Q: What does SOGGA give for a GaFe₄Ti₃(110) slab [P4/mmm] (film thickness 10.3 Å)?
A: The DOS near EF (about ±0.2 eV) is 0.862 states/eV per atom, the spin polarization near the Fermi level is -45.23 % and the largest atomic spin magnetic moment is 1.606 Bohr magnetons.

Q: What does optPBE-vdW give for the (11-20) surface of SrAu2AgZn2 [P-3m1] (4.5 Å film) (remark: doubtful)?
A: The DOS near EF (about ±0.2 eV) is 0.340 states/eV per atom.

Q: What does DFT (PBEsol) give for a (101) film of Co3Ni2Al5 (about 11 Å thick ({510} on the underlying cubic axes), with In for the outermost Al)?
A: The DOS near EF (about ±0.2 eV) is 0.620 states/eV per atom, the spin polarization near the Fermi level is -12.61 % and the largest atomic spin magnetic moment is 1.308 Bohr magnetons.

Task: estimate the DFT (PBEsol) result for InIr₂Hf [I4/mmm].
Answer: DOS near EF (about ±0.2 eV) 0.228 states/eV per atom, ⟨vF⟩ 8.751 10⁵ m/s, shear modulus (VRH average) 104.8 GPa, Hill-averaged Young's modulus 271.8 GPa, c11 321.2 GPa and c12 159.9 GPa

Q: What does HSE06 hybrid DFT give for a (110)-cut slab of V₅Ti (t_film ≈ 14 Å, surface ∥ parent {211}_cubic)?
A: The DOS near EF (about ±0.2 eV) is 0.919 states/eV per atom.

Task: estimate the HSE06 hybrid DFT result for the (101) surface of Cr2B [I4/mcm] (8.1 Å film).
Answer: DOS near EF (about ±0.2 eV) 0.525 states/eV per atom

Task: estimate the r²SCAN+SOC result for a Zn₅Cu₄Ag(101) slab [P4/mmm] (film thickness 11.2 Å).
Answer: DOS near EF (about ±0.2 eV) 0.262 states/eV per atom

Q: What does WC give for a SnGaHf₄N₂(11-20) slab [P-6m2] (film thickness 8.0 Å)?
A: The DOS near EF (about ±0.2 eV) is 0.438 states/eV per atom.